Simulation summary

Within MN15-L, NiCu4Pt2Rh (I4/mmm, No. 139) is found to have a density of states within about 0.2 eV of the Fermi energy of 1.226 states/eV per atom.

Au2Ba (P6/mmm, No. 191) was studied in DFT (LDA), where its density of states within about 0.2 eV of the Fermi energy equals 0.323 states/eV per atom, its isotropic shear modulus μ (Hill approximation) equals 19.59 GPa, its VRH Young's modulus equals 52.96 GPa, its elastic stiffness c11 equals 116.0 GPa, its elastic stiffness c12 equals 84.83 GPa and its elastic stiffness c13 equals 40.31 GPa.

Within DFT (LDA), Ir3CrLa2P4 (P-4m2, No. 115) is found to have a density of states within about 0.2 eV of the Fermi energy of 0.423 states/eV per atom, a spin polarization around the Fermi energy of 11.96 % and a largest atomic spin magnetic moment of 2.180 Bohr magnetons.

Within DFT-HSE06, IrFe6Si (R-3m, No. 166) (constrained to the Fe6IrGa lattice) is found to have a density of states within about 0.2 eV of the Fermi energy of 0.187 states/eV per atom, a spin polarization around the Fermi energy of 25.03 % and a largest atomic spin magnetic moment of 3.373 Bohr magnetons.

Within AM05, Co2RhTi (P4/mmm, No. 123) is found to have a density of states within about 0.2 eV of the Fermi energy of 1.339 states/eV per atom and a mean Fermi speed of 2.599 10⁵ m/s.

Within DFT-HSE06, LaGaAsBi (C2221, No. 20) (remark: doubtful: the k-mesh, or the interpolation on it, may be too coarse) is found to have a density of states within about 0.2 eV of the Fermi energy of 0.018 states/eV per atom.

Within HSE06+D3(BJ), NbInS3 (P21/m, No. 11) (+0.5% equibiaxial strain in (100)) is found to have a density of states within about 0.2 eV of the Fermi energy of 0.146 states/eV per atom.

PtPd2CoS6 (R-3, No. 148) (constrained to the CoPd2PtSe6 lattice) was studied in DFT-HSE06, where its density of states within about 0.2 eV of the Fermi energy equals 0.377 states/eV per atom.

Within HSE06+D3(BJ), ZrOTe (P63mc) is found to have a density of states within about 0.2 eV of the Fermi energy of 0.105 states/eV per atom.

Within DFT-r2SCAN, Co3Mo2Si4 (Imm2, No. 44) (+3.6% equibiaxial strain in (001)) is found to have a density of states within about 0.2 eV of the Fermi energy of 0.713 states/eV per atom and an average in-plane stress (σxx + σyy)/2 (tensile > 0) of 11.31 GPa.

Within DFT-HSE06, Ru3Co3Ni (I4mm) (-4.5% biaxial strain in the (001) plane) is found to have a density of states within about 0.2 eV of the Fermi energy of 0.460 states/eV per atom and a largest atomic spin magnetic moment of 2.133 Bohr magnetons.

MoNb7 (P4/mmm, No. 123) was studied in r2SCAN+D3(BJ), where its density of states within about 0.2 eV of the Fermi energy equals 1.219 states/eV per atom.

Within WC, Ni4AuIn (C2/m) is found to have a density of states within about 0.2 eV of the Fermi energy of 1.276 states/eV per atom.

HfIrSn (F-43m) was studied in DFT (LDA), where its density of states within about 0.2 eV of the Fermi energy equals 1.359 states/eV per atom and its mean Fermi speed equals 2.550 10⁵ m/s.

AlAg4Sc5 (P4/mmm, No. 123) (ε_biax = +1.5% in the (100) plane, all other strains zero) was studied in r2SCAN+SOC, where its density of states within about 0.2 eV of the Fermi energy equals 0.667 states/eV per atom.

Within mBEEF, NbVCN (C2/m, No. 12) is found to have a density of states within about 0.2 eV of the Fermi energy of 0.359 states/eV per atom.

Within DFT (LDA), SnAg3 (P63/mmc, No. 194) (+0.8% equibiaxial strain in (10-10)) (remark: doubtful) is found to have a density of states within about 0.2 eV of the Fermi energy of 0.274 states/eV per atom.

Within vdW-DF-cx, SnIn2 (Fm-3m, No. 225) (constrained to the In2Ge lattice) (remark: doubtful) is found to have a density of states within about 0.2 eV of the Fermi energy of 0.188 states/eV per atom.

Ga3Co4Mn (Pmmm, No. 47) was studied in N12, where its density of states within about 0.2 eV of the Fermi energy equals 0.542 states/eV per atom, its spin polarization around the Fermi energy equals 37.17 % and its largest atomic spin magnetic moment equals 2.924 Bohr magnetons.

Hf6NiPt (Pm-3) was studied in DFT-HSE06, where its density of states within about 0.2 eV of the Fermi energy equals 0.842 states/eV per atom.

Within DFT-PBEsol, α-Ti is found to have a density of states within about 0.2 eV of the Fermi energy of 1.136 states/eV per atom and a mean Fermi speed of 2.539 10⁵ m/s.

Within DFT-r2SCAN, V4Ti3Nb2 (P-3m1, No. 164) (-1% equibiaxial strain in (0001)) is found to have a density of states within about 0.2 eV of the Fermi energy of 1.255 states/eV per atom, a strain-induced change in total energy of 1.757 meV/atom and an average in-plane stress (σxx + σyy)/2 (tensile > 0) of -1.621 GPa.

Within DFT-r2SCAN, Ti2CoS4 (C2/m, No. 12) (under 4 GPa) is found to have a density of states within about 0.2 eV of the Fermi energy of 0.565 states/eV per atom.

Sr2CaRuO6 (I4/m) (-2.4% biaxial strain in the (001) plane) was studied in DFT-r2SCAN, where its density of states within about 0.2 eV of the Fermi energy equals 0.243 states/eV per atom, its spin polarization around the Fermi energy equals 99.99 %, its largest atomic spin magnetic moment equals 1.178 Bohr magnetons, its strain-induced change in total energy equals 10.53 meV/atom and its average in-plane stress (σxx + σyy)/2 (tensile > 0) equals -5.587 GPa.

Within optB88-vdW, Ir5CrV4 (P4/mmm, No. 123) is found to have a density of states within about 0.2 eV of the Fermi energy of 1.081 states/eV per atom.

Ge5Si4C (Imm2, No. 44) (-1.5% equibiaxial strain in (001)) was studied in GFN1-xTB (tight binding), where its density of states within about 0.2 eV of the Fermi energy equals 0.094 states/eV per atom.

Within DFT (LDA), CoRhMnGe (F-43m, No. 216) ([111] axis strained uniaxially by -2%) is found to have a density of states within about 0.2 eV of the Fermi energy of 0.400 states/eV per atom, a mean Fermi speed of 4.456 10⁵ m/s, a spin polarization around the Fermi energy of 26.83 %, a largest atomic spin magnetic moment of 3.239 Bohr magnetons, a MAE per atom (> 0 for easy axis) of -0.025 meV/atom and a magnetocrystalline anisotropy energy per unit volume (positive values favor an easy axis) of -0.330 MJ/m³.

OsSn2 (I4/mcm) (-1.5% uniaxial strain along [100]) was studied in OFR2, where its density of states within about 0.2 eV of the Fermi energy equals 0.703 states/eV per atom.

Au4Cu3Li (I4/mmm) was studied in DFT-r2SCAN, where its density of states within about 0.2 eV of the Fermi energy equals 0.275 states/eV per atom.

Within DFT-r2SCAN, GaAlCo4La4 (C2, No. 5) is found to have a density of states within about 0.2 eV of the Fermi energy of 0.668 states/eV per atom.

Within SOGGA, In2Ga3As2Bi3 (Imm2) is found to have a density of states within about 0.2 eV of the Fermi energy of 0.114 states/eV per atom.

PdNi3Au3In3 (P3m1) (-1.6% biaxial strain in the (0001) plane) was studied in DFT-r2SCAN, where its density of states within about 0.2 eV of the Fermi energy equals 0.482 states/eV per atom, its strain-induced change in total energy equals 6.395 meV/atom and its average in-plane stress (σxx + σyy)/2 (tensile > 0) equals -3.738 GPa.